rhombohedral Rh3Er2Si (R-3m, No. 166) / DFT (r2SCAN) / bare intraband plasma frequency ħω_p: 4.52 eV / lowest bare plasma energy over all polarisations: 3.53 eV / lowest-energy plasmon: 17.20 eV / plasmonic FOM (−Re ε/Im ε) at 633 nm: 0.03 / solar absorptivity of the opaque material: 41 % / T_vis of a 10 nm film: 21 %
SrPt3Si (C2/m) / DFT (r2SCAN) / bare intraband plasma frequency ħω_p: 3.53 eV / lowest bare plasma energy over all polarisations: 3.37 eV / lowest-energy plasmon: 13.34 eV / plasmonic FOM (−Re ε/Im ε) at 633 nm: 0.20 / solar absorptivity of the opaque material: 42 % / T_vis of a 10 nm film: 27 %
orthorhombic Ga3Cu2Sr (Cmcm, No. 63) / DFT (r2SCAN) / bare intraband plasma frequency ħω_p: 3.20 eV / lowest bare plasma energy over all polarisations: 1.90 eV / lowest-energy plasmon: 13.38 eV / solar absorptivity of the opaque material: 41 % / T_vis of a 10 nm film: 16 % / spectral width of the indefinite-permittivity range: 0.15 eV
cubic Pd3Li4KF12 (Im-3, No. 204) / DFT (r2SCAN) / bare intraband plasma frequency ħω_p: 0.45 eV / lowest-energy plasmon: 0.35 eV / onset of interband transitions: 0.75 eV / spectral width of the transmission window above the plasmon: 0.41 eV / solar absorptivity of the opaque material: 93 % / T_vis of a 10 nm film: 97 %
YPdCuSi2 (I-4m2) / DFT (r2SCAN) / bare intraband plasma frequency ħω_p: 5.53 eV / lowest bare plasma energy over all polarisations: 5.04 eV / lowest-energy plasmon: 15.84 eV / plasmonic FOM (−Re ε/Im ε) at 633 nm: 0.15 / solar absorptivity of the opaque material: 44 % / T_vis of a 10 nm film: 37 %
tetragonal GaPt4La2As3 (P-4m2, No. 115) / DFT (r2SCAN) / bare intraband plasma frequency ħω_p: 4.07 eV / lowest bare plasma energy over all polarisations: 3.43 eV / lowest-energy plasmon: 13.43 eV / solar absorptivity of the opaque material: 48 % / T_vis of a 10 nm film: 30 % / spectral width of the indefinite-permittivity range: 0.00 eV
orthorhombic AlAu (Pnma, No. 62) / DFT (r2SCAN) / bare intraband plasma frequency ħω_p: 6.74 eV / lowest bare plasma energy over all polarisations: 5.24 eV / lowest-energy plasmon: 17.08 eV / plasmonic FOM (−Re ε/Im ε) at 633 nm: 0.39 / solar absorptivity of the opaque material: 33 % / T_vis of a 10 nm film: 20 %
rhombohedral Nb2PTe2 (R-3m, No. 166) / r²SCAN+rVV10 / bare intraband plasma frequency ħω_p: 3.51 eV / lowest bare plasma energy over all polarisations: 1.23 eV / lowest-energy plasmon: 5.13 eV / solar absorptivity of the opaque material: 50 % / T_vis of a 10 nm film: 21 % / spectral width of the indefinite-permittivity range: 0.46 eV
tetragonal Y5SiBi4 (I4/m, No. 87) / r²SCAN+rVV10 / bare intraband plasma frequency ħω_p: 2.98 eV / lowest-energy plasmon: 14.72 eV / solar absorptivity of the opaque material: 58 % / T_vis of a 10 nm film: 44 % / spectral width of the indefinite-permittivity range: 0.00 eV / average interband contribution to Im(ε) in the 800–2500 nm range: 19
orthorhombic Zn2Au2Y3Si4 (Immm, No. 71) / DFT (r2SCAN) / bare intraband plasma frequency ħω_p: 4.02 eV / lowest bare plasma energy over all polarisations: 3.77 eV / lowest-energy plasmon: 15.28 eV / solar absorptivity of the opaque material: 48 % / T_vis of a 10 nm film: 27 % / spectral width of the indefinite-permittivity range: 0.00 eV
tetragonal Pt5Pd2Nb (I4/mmm, No. 139) / DFT (r2SCAN) / bare intraband plasma frequency ħω_p: 3.66 eV / lowest bare plasma energy over all polarisations: 2.87 eV / plasmonic FOM (−Re ε/Im ε) at 633 nm: 0.33 / solar absorptivity of the opaque material: 31 % / T_vis of a 10 nm film: 15 % / spectral width of the indefinite-permittivity range: 0.00 eV
Rh2SnSi (Pmmn) / DFT (r2SCAN) / bare intraband plasma frequency ħω_p: 5.49 eV / lowest bare plasma energy over all polarisations: 4.20 eV / lowest-energy plasmon: 18.84 eV / plasmonic FOM (−Re ε/Im ε) at 633 nm: 0.08 / solar absorptivity of the opaque material: 45 % / T_vis of a 10 nm film: 33 %
Ba2CaPtO6 (Fm-3m) / DFT (r2SCAN) / bare intraband plasma frequency ħω_p: 1.12 eV / lowest-energy plasmon: 0.74 eV / spectral width of the transmission window above the plasmon: 0.00 eV / solar absorptivity of the opaque material: 79 % / T_vis of a 10 nm film: 86 % / average interband contribution to Im(ε) in the 800–2500 nm range: 3.3
monoclinic Zn2PtPd8 (C2/m, No. 12) / DFT (r2SCAN) / bare intraband plasma frequency ħω_p: 3.60 eV / lowest bare plasma energy over all polarisations: 3.14 eV / plasmonic FOM (−Re ε/Im ε) at 633 nm: 0.59 / solar absorptivity of the opaque material: 30 % / T_vis of a 10 nm film: 21 % / spectral width of the indefinite-permittivity range: 0.00 eV
rhombohedral Ni8Y3La (R3m, No. 160) / DFT (r2SCAN) / bare intraband plasma frequency ħω_p: 2.56 eV / lowest bare plasma energy over all polarisations: 2.49 eV / lowest-energy plasmon: 12.83 eV / plasmonic FOM (−Re ε/Im ε) at 633 nm: 0.03 / solar absorptivity of the opaque material: 38 % / T_vis of a 10 nm film: 18 %
tetragonal IrRuY2 (P4/mmm, No. 123) / DFT (r2SCAN) / bare intraband plasma frequency ħω_p: 5.79 eV / lowest bare plasma energy over all polarisations: 5.73 eV / lowest-energy plasmon: 11.53 eV / plasmonic FOM (−Re ε/Im ε) at 633 nm: 0.38 / solar absorptivity of the opaque material: 38 % / T_vis of a 10 nm film: 40 %
orthorhombic Rh5RuY6 (Cmmm, No. 65) / DFT (r2SCAN) / bare intraband plasma frequency ħω_p: 4.41 eV / lowest bare plasma energy over all polarisations: 4.31 eV / lowest-energy plasmon: 10.55 eV / plasmonic FOM (−Re ε/Im ε) at 633 nm: 0.45 / solar absorptivity of the opaque material: 40 % / T_vis of a 10 nm film: 44 %
hexagonal Pt4SrB (P6/mmm, No. 191) / DFT (r2SCAN) / bare intraband plasma frequency ħω_p: 4.10 eV / lowest bare plasma energy over all polarisations: 3.48 eV / lowest-energy plasmon: 22.28 eV / plasmonic FOM (−Re ε/Im ε) at 633 nm: 0.09 / solar absorptivity of the opaque material: 41 % / T_vis of a 10 nm film: 25 %
orthorhombic Y2B3C (Pmm2, No. 25) / DFT (r2SCAN) / bare intraband plasma frequency ħω_p: 4.83 eV / lowest bare plasma energy over all polarisations: 4.37 eV / lowest-energy plasmon: 18.58 eV / solar absorptivity of the opaque material: 53 % / T_vis of a 10 nm film: 39 % / spectral width of the indefinite-permittivity range: 0.00 eV
orthorhombic NdGeSi (Imma, No. 74) / DFT (r2SCAN) / bare intraband plasma frequency ħω_p: 5.11 eV / lowest bare plasma energy over all polarisations: 4.01 eV / lowest-energy plasmon: 14.72 eV / plasmonic FOM (−Re ε/Im ε) at 633 nm: 0.36 / solar absorptivity of the opaque material: 36 % / T_vis of a 10 nm film: 24 %
trigonal Ga2MoNb3C2 (P3m1, No. 156) / DFT (r2SCAN) / bare intraband plasma frequency ħω_p: 4.12 eV / lowest bare plasma energy over all polarisations: 1.81 eV / lowest-energy plasmon: 20.22 eV / solar absorptivity of the opaque material: 45 % / T_vis of a 10 nm film: 23 % / spectral width of the indefinite-permittivity range: 0.00 eV
MgNi4In (F-43m) / DFT (r2SCAN) / bare intraband plasma frequency ħω_p: 4.50 eV / lowest-energy plasmon: 12.24 eV / plasmonic FOM (−Re ε/Im ε) at 633 nm: 0.81 / solar absorptivity of the opaque material: 33 % / T_vis of a 10 nm film: 31 % / average interband contribution to Im(ε) in the 800–2500 nm range: 43
orthorhombic SnPt3Ba3 (Cmcm, No. 63) / DFT (r2SCAN) / bare intraband plasma frequency ħω_p: 2.88 eV / lowest bare plasma energy over all polarisations: 1.22 eV / lowest-energy plasmon: 10.26 eV / solar absorptivity of the opaque material: 50 % / T_vis of a 10 nm film: 36 % / spectral width of the indefinite-permittivity range: 0.00 eV
orthorhombic Au6AgPd (Amm2, No. 38) / DFT (r2SCAN) / bare intraband plasma frequency ħω_p: 7.18 eV / lowest-energy plasmon: 22.57 eV / plasmonic FOM (−Re ε/Im ε) at 633 nm: 0.89 / solar absorptivity of the opaque material: 28 % / T_vis of a 10 nm film: 37 % / spectral width of the indefinite-permittivity range: 0.00 eV
monoclinic Al2La3Ge4 (C2/m, No. 12) / DFT (r2SCAN) / bare intraband plasma frequency ħω_p: 3.67 eV / lowest bare plasma energy over all polarisations: 2.93 eV / lowest-energy plasmon: 13.95 eV / plasmonic FOM (−Re ε/Im ε) at 633 nm: 0.46 / solar absorptivity of the opaque material: 41 % / T_vis of a 10 nm film: 35 %
orthorhombic Ru2BaGe2 (Fddd, No. 70) / DFT (r2SCAN) / bare intraband plasma frequency ħω_p: 1.73 eV / lowest bare plasma energy over all polarisations: 1.26 eV / lowest-energy plasmon: 12.25 eV / solar absorptivity of the opaque material: 53 % / T_vis of a 10 nm film: 26 % / spectral width of the indefinite-permittivity range: 0.00 eV
orthorhombic Ga2AgBa3 (Cmmm, No. 65) / DFT (r2SCAN) / bare intraband plasma frequency ħω_p: 3.63 eV / lowest bare plasma energy over all polarisations: 2.75 eV / lowest-energy plasmon: 9.01 eV / plasmonic FOM (−Re ε/Im ε) at 633 nm: 0.68 / solar absorptivity of the opaque material: 38 % / T_vis of a 10 nm film: 38 %
orthorhombic AlPt3Y3 (Cmcm, No. 63) / DFT (r2SCAN) / bare intraband plasma frequency ħω_p: 3.36 eV / lowest bare plasma energy over all polarisations: 2.31 eV / lowest-energy plasmon: 12.80 eV / plasmonic FOM (−Re ε/Im ε) at 633 nm: 0.40 / solar absorptivity of the opaque material: 40 % / T_vis of a 10 nm film: 35 %
tetragonal Ag2Cs3Br6 (I4/mmm, No. 139) / r²SCAN+rVV10 / bare intraband plasma frequency ħω_p: 1.91 eV / lowest bare plasma energy over all polarisations: 0.02 eV / lowest-energy plasmon: 1.08 eV / onset of interband transitions: 1.06 eV / spectral width of the transmission window above the plasmon: 0.00 eV / solar absorptivity of the opaque material: 85 %
La3Ni4Ge4 (Immm) / DFT (r2SCAN) / bare intraband plasma frequency ħω_p: 3.18 eV / lowest bare plasma energy over all polarisations: 2.65 eV / lowest-energy plasmon: 14.69 eV / solar absorptivity of the opaque material: 48 % / T_vis of a 10 nm film: 36 % / spectral width of the indefinite-permittivity range: 0.00 eV
La3IrIn2 (Cmmm) / DFT (r2SCAN) / bare intraband plasma frequency ħω_p: 3.52 eV / lowest bare plasma energy over all polarisations: 2.44 eV / lowest-energy plasmon: 10.08 eV / plasmonic FOM (−Re ε/Im ε) at 633 nm: 0.10 / solar absorptivity of the opaque material: 41 % / T_vis of a 10 nm film: 25 %
filled β-Mn-type Pt2Mo3N / DFT (r2SCAN) / bare intraband plasma frequency ħω_p: 1.22 eV / solar absorptivity of the opaque material: 34 % / T_vis of a 10 nm film: 10 % / average interband contribution to Im(ε) in the 800–2500 nm range: 72